DFT results

1. amorphous Ga-Zn oxide (Ga:Zn = 1:1), Ga atom (bonded to 4 O; 3.73 Å from the defect) at interstitial H (charge -1; as H on metal; nearest metals Zn at 1.6 Å, Ga at 2.2 Å, Ga at 2.4 Å, Ga at 2.9 Å and Ga at 3.0 Å): HSE06 on r2SCAN geometries (remark: such values missed their lab check; a learned potential made the glass; usually not the lowest form at this charge; the sign means little, as η is near 1) C_Q (e²qQ/h) of ⁷¹Ga 14.6 MHz
2. surface reaction Ti(CH3)Cl3(ads) + SiI3(ads) → Ti(CH3)Cl2(ads) + SiClI3(ads) on Si-terminated C54 TiSi2(111): harmonic transition-state theory on optB88-vdW//rev-vdW-DF2 (remark: the same calculation in rev-vdW-DF2 missed its lab check on barriers; a pose that displaces a surface atom is lower; close to its periodic image, so may depend on the cell's size; further bonds break past the saddle) 300 °C reverse rate constant per site at unit coverages, log10(k/s⁻¹) 13.1
3. fluorinated rutile SnO2(110), with 9.3 F per nm², ligand transfer F* + AlCl(CH3)2 → CH3* + AlFCl(CH3), which hands CH3 to a top Sn atom (originally bonded to 5 O and 1 F), 1.29 nm² cell: transition-state theory on RPBE//r2SCAN+rVV10 (remark: r2SCAN+rVV10 missed its lab check on barriers; a barrierless path may exist; a higher saddle may lie on the way; a lower path may exist; much of the barrier may be the way back from a partly reacted state; other bonds change too; sensitive to the slab's thickness; the path was followed in a higher electronic state) log10(rate/s⁻¹) per free site, from the gas at 1 Torr and 350 °C -6.2
4. amorphous InGaZnO4 with 6.9 OH per nm², Cl atom (bonded to Ta; Cl-Ta 2.29 Å; one of 2 alike) of intact adsorbed TaCl5, coverage 0.86 per nm²: r2SCAN ΔSCF on r2SCAN+rVV10 geometries (remark: its lab check passed, but had no case like this; one small patch, and a learned potential made the glass; the surface is metastable, as it has a lower form; at best metastable, as a reacted form is lower; a bond of the surface opens) Cl 2p3/2 binding energy (referenced to the vacuum level of the adsorbate-free surface, calibrated to one measured line) 203.97 eV
5. amorphous Al2O3 with 7.2 F per nm², surface Al atom (bonded to F and 4 O, and to O of the adsorbate; 1.8 Å below the adsorbate-free surface's top heavy atom) beside intact adsorbed MeOH, coverage 0.90 per nm²: r2SCAN on r2SCAN+rVV10 geometries (remark: one small patch, and a learned potential made the glass; the surface is metastable, as it has a lower form) ground-state QTAIM charge of Al 2.53 e, Bader charge of Al with the core hole (hole charge included) 2.99 e
6. NH2/NH-terminated β-Si3N4(0001) (6.0 NH2 nm⁻², 6.0 NH nm⁻²), band of the bend of NH bonded to two Si (the lower in wavenumber of 2 such; one mode per cell) at the reacting site before the step N-H* + Hf(NEtMe)4 → N-Hf(NEtMe)3* + HNEtMe, cell covering 1.5 square nanometres: DFT (PBEsol) (remark: such values missed their lab check in r2SCAN+rVV10) harmonic wavenumber 821 1/cm
7. surface step CH3C(O)CCHC(CCH)CH(CH)CH2* + O* → CH3C(O)CCHC(CCH)CH(C)CH2* + OH* on the (10-15) face of ruthenium: harmonic transition-state theory on r2SCAN+rVV10//rev-vdW-DF2 (remark: the same calculation in rev-vdW-DF2 missed its lab check on barriers) log10(kf/s⁻¹) at 200 °C, per site at unit coverages -2.4, log10(kf/s⁻¹) at 300 °C, per site at unit coverages 0.4, log10(kf/s⁻¹) at 400 °C, per site at unit coverages 2.3, 300 °C reverse rate constant per site at unit coverages, log10(k/s⁻¹) 1.3
8. Rh_4 on the (101) surface of α-cristobalite SiO2 bearing 4.9 Cl atoms per nm², lowest-lying isomer found, unreacted with the support: r2SCAN+rVV10 (remark: this method missed its lab check; rests on an intact structure that is metastable against reacting with the surface) per-atom dissociation energy of the supported cluster into isolated adatoms 1.38 eV, adatom detachment energy (one atom, final state an isolated adatom) 2.95 eV, energy per atom relative to the bulk metal 2.96 eV, mean adsorption energy per atom relative to free atoms (positive = exothermic) 2.82 eV, reaction energy for dissociation into adsorbed fragments of 2 and 2 atoms 3.61 eV
9. *SiCl2 → *SiCl + *Cl over Ir(111): optB88-vdW//rev-vdW-DF2 (remark: the same calculation in rev-vdW-DF2 missed its lab check) activation energy (Ea) relative to the adsorbed reactant state 0.20 eV, transition-state energy relative to the gas-phase reactant -3.24 eV
10. Si dangling bond (backed by three O) with added H near the interface of SiO2 on Si(001) (model 4), depth in a-SiO2 = 3.3 Å, relative to interface 1: DFT (r2SCAN) (remark: one site in one model; shallow levels aren't counted; a lower structure may be missing) stable charge q for EV ≤ EF ≤ EC of Si 0.00 e
11. adsorbate-free Si(001)-(2×1), reaction SiH3Cl(g) → SiH2Cl* + H* (dissociative adsorption; SiH2Cl goes to the Ge atom and H to the Si atom) at neighbouring atoms of two dimers in one row (bare Si and bare Ge), cell cross-section 2.36 nm² parallel to the surface: r2SCAN+rVV10 (remark: a state with two lone dangling bonds may have a lower, spin-polarized form) d(Si-Ge) of the new bond, product 2.37 angstrom, d(H-Si) of the new bond, product 1.49 angstrom
12. cleavage of the Si–N bond of the silicon nitride cluster model SiF3-N(SiH3)2 by H3PO4 in aqueous solution, 3 additional explicit water molecules, 1 M etchant, associative mechanism: r2SCAN-D4/SMD//B3LYP-D4 (remark: this method missed its lab check; the change with temperature is unreliable; ωB97M-V's Si-N barriers are far below those from measured etch rates) log10 of the reaction rate per bond in 1/s from the Eyring equation at 80 °C with 1 M etchant 6.2, log10 of the reaction rate per bond in 1/s from the Eyring equation at 160 °C with 1 M etchant 5.4